| Compound | Symmetry | System | Theory | Remark | Result |
|---|---|---|---|---|---|
| InAl$_4$Sb$_5$ | #8 | S on the Sb site (S$_\text{Sb}$) (site 5 of 5), 1 out of 15 | HSE | doubtful | total spin magnetic moment of the cell 0.500 Bohr magnetons; maximum local spin moment 0.085 Bohr magnetons |
| InGa$_2$Sb$_3$ | #8 | neutral Ga on the Sb site (Ga$_\text{Sb}$) (next to 2 Ga and 2 In), 30 atoms per supercell | SCAN | doubtful | total spin magnetic moment of the cell 0.250 Bohr magnetons; maximum local spin moment 0.027 Bohr magnetons |
| Sc$_4$Al$_3$N$_7$ | #71 | C on the N site (C$_\text{N}$) (next to 6 Al), doped with 14.3% carbon | MS2 | doubtful | total spin magnetic moment of the cell 0.214 Bohr magnetons; maximum local spin moment 0.057 Bohr magnetons |
| lead titanate (PbTiO$_3$) | #35 | N on the O site (N$_\text{O}$) (2-fold site), biaxial ε$_∥$ = +1% on (110), doping level 1/18 | GGA-PBE | - | total spin magnetic moment of the cell 1 Bohr magnetons; maximum local spin moment 0.447 Bohr magnetons |
| boron nitride (BN) | #187 | neutral vacancy on the N sublattice (V$_\text{N}$) (site 2 of 2), 36-atom supercell at -3% (0001) epitaxial strain | rev-vdW-DF2 | - | total spin magnetic moment of the cell 0.999 Bohr magnetons; maximum local spin moment 0.093 Bohr magnetons |
| Sn$_2$SiGeO$_8$ | #71 | neutral vacancy on the Sn sublattice (V$_\text{Sn}$), 24 atoms per supercell | LAK | doubtful | total spin magnetic moment of the cell 4 Bohr magnetons; maximum local spin moment 0.606 Bohr magnetons |
| TaNbO$_5$ | #6 | neutral vacancy on the Nb sublattice (V$_\text{Nb}$), 28 atoms per supercell | LAK | doubtful: the moment doesn't fit the electron count, so bands are partly filled on this k-mesh | total spin magnetic moment of the cell 0.779 Bohr magnetons; maximum local spin moment 0.409 Bohr magnetons |
| Y$_2$GaAlO$_6$ | #146 | Hf on the Y site (Hf$_\text{Y}$) (site 1 of 2), 1 out of 8 | PBE+rVV10L | - | total spin magnetic moment of the cell 0.999 Bohr magnetons; maximum local spin moment 0.324 Bohr magnetons |
| K2TaSbO6 | P4/mmm | N substituting for O (next to 2 Ta), 16.7% N | LDA | - | total spin magnetic moment of the cell 0.998 Bohr magnetons; maximum local spin moment 0.282 Bohr magnetons |
| TaNbP$_2$O$_{10}$ | #99 | neutral vacancy on the O sublattice (V$_\text{O}$) (site 3 of 4), 28 atoms per supercell | r²SCAN | - | total spin magnetic moment of the cell 2 Bohr magnetons; maximum local spin moment 0.365 Bohr magnetons |
| InAlAsSb | #156 | Pb on the In site (Pb$_\text{In}$), 1 out of 9 | GGA-PBEsol | doubtful | total spin magnetic moment of the cell 0.199 Bohr magnetons; maximum local spin moment 0.017 Bohr magnetons |
| alpha-cadmium sulfate | - | neutral S on the Cd site (S$_\text{Cd}$), 24 atoms per supercell | GGA-PBEsol | - | total spin magnetic moment of the cell 2 Bohr magnetons |
| WMoSe$_2$S$_2$ | #187 | neutral W on the Se site (W$_\text{Se}$), 24 atoms per supercell | LDA | doubtful | total spin magnetic moment of the cell 0.219 Bohr magnetons; maximum local spin moment 0.114 Bohr magnetons |
| Bi$_2$Sb$_2$SeTe$_5$ | - | neutral vacancy on the Te sublattice (V$_\text{Te}$) (site 3 of 5) in a sheet, 20 atoms per supercell | GGA-PBE | doubtful | total spin magnetic moment of the cell 0.000 Bohr magnetons |
| As2Se3 | - | neutral As vacancy (3-fold site) in a sheet, 30-atom cell | r²SCAN | doubtful | total spin magnetic moment of the cell 0.385 Bohr magnetons; maximum local spin moment 0.035 Bohr magnetons |
| matlockite-type BaFBr | - | Te on the Br site (Te$_\text{Br}$), doped with 12.5% tellurium | r²SCAN+rVV10 | - | total spin magnetic moment of the cell 1 Bohr magnetons; maximum local spin moment 0.427 Bohr magnetons |
| wurtzite cadmium sulfide | - | Au on the Cd site (Au$_\text{Cd}$), 1 out of 18 | GGA-PBEsol | doubtful: the moment doesn't fit the electron count, so bands are partly filled on this k-mesh | total spin magnetic moment of the cell 0.750 Bohr magnetons; maximum local spin moment 0.190 Bohr magnetons |
| rhombohedral aluminum fluoride | - | neutral vacancy on the Al sublattice (V$_\text{Al}$), 32 atoms per supercell | GGA-PBEsol | - | total spin magnetic moment of the cell 3 Bohr magnetons; maximum local spin moment 0.400 Bohr magnetons |
| rock salt calcium telluride | - | neutral vacancy on the Ca sublattice (V$_\text{Ca}$), 32 atoms per supercell | GGA-PBEsol | doubtful | total spin magnetic moment of the cell 0.198 Bohr magnetons; maximum local spin moment 0.012 Bohr magnetons |
| CrTiN$_2$ | #166 | W on the Ti site (W$_\text{Ti}$), 1 out of 7 | HSEsol | doubtful | total spin magnetic moment of the cell 12.59 Bohr magnetons; maximum local spin moment 2.687 Bohr magnetons |
| rutile-type silica | - | Bi on the Si site (Bi$_\text{Si}$), 1 out of 8 | GGA-PBE | doubtful | total spin magnetic moment of the cell 0.498 Bohr magnetons; maximum local spin moment 0.132 Bohr magnetons |
| β-MgCl2 | P-3m1 | neutral Cl vacancy, under +1% of biaxial strain in the (0001) plane, 72-atom cell | r²SCAN+D4 | - | total spin magnetic moment of the cell 1 Bohr magnetons; maximum local spin moment 0.041 Bohr magnetons |
| SnSi$_4$ | #8 | Al on the Sn site (Al$_\text{Sn}$) (site 2 of 2), 1 out of 6 | GGA-PBE | doubtful | total spin magnetic moment of the cell 0.121 Bohr magnetons; maximum local spin moment 0.009 Bohr magnetons |
| chromium trioxide (CrO$_3$) | #40 | N on the O site (N$_\text{O}$) (site 1 of 3), doped with 16.7% nitrogen | TPSS | - | total spin magnetic moment of the cell 1 Bohr magnetons; maximum local spin moment 0.517 Bohr magnetons |
| PbCdI4 (lead cadmium iodide) | P3m1 | neutral I vacancy (V_I) (site 1 of 4), 24-atom cell | LDA | doubtful: the moment doesn't fit the electron count, so bands are partly filled on this k-mesh | total spin magnetic moment of the cell 0.889 Bohr magnetons; maximum local spin moment 0.139 Bohr magnetons |
| Mo$_2$SSe$_2$Te | #156 | neutral Mo on the Se site (Mo$_\text{Se}$) (site 2 of 2), 24 atoms per supercell | rev-vdW-DF2 | - | total spin magnetic moment of the cell 2 Bohr magnetons; maximum local spin moment 1.495 Bohr magnetons |
| sodium nitrate (NaNO$_3$) | #155 | Si on the N site (Si$_\text{N}$), 1 out of 9 | GGA-PBE | - | total spin magnetic moment of the cell 0.956 Bohr magnetons; maximum local spin moment 0.133 Bohr magnetons |
| GaAl$_3$Sb$_2$As$_2$ | #38 | neutral native Sb interstitial (Sb$_\text{i}$), 32 atoms per supercell | GGA-PBE | doubtful | total spin magnetic moment of the cell 0.000 Bohr magnetons; maximum local spin moment 0.000 Bohr magnetons |
| Cs5RbCl6 | P-3m1 | S substituting for Cl (site 3 of 3), 1 in 18 | GGA-PBE | - | total spin magnetic moment of the cell 1 Bohr magnetons; maximum local spin moment 0.969 Bohr magnetons |
| BiSbTe$_3$ | - | neutral vacancy on the Bi sublattice (V$_\text{Bi}$) in a sheet, 20 atoms per supercell | GGA-PBEsol | doubtful: the moment doesn't fit the electron count, so bands are partly filled on this k-mesh | total spin magnetic moment of the cell 0.778 Bohr magnetons; maximum local spin moment 0.066 Bohr magnetons |
| Mg$_3$MnO$_4$ | #12 | neutral vacancy on the O sublattice (V$_\text{O}$) (next to 5 Mg and 1 Mn), 32 atoms per supercell | GGA-PBE | - | total spin magnetic moment of the cell 0.000 Bohr magnetons; maximum local spin moment 4.369 Bohr magnetons |
| SiGe3C4 | P-43m | Bi substituting for Si, 1 in 4 | HSE | doubtful | total spin magnetic moment of the cell 0.249 Bohr magnetons; maximum local spin moment 0.031 Bohr magnetons |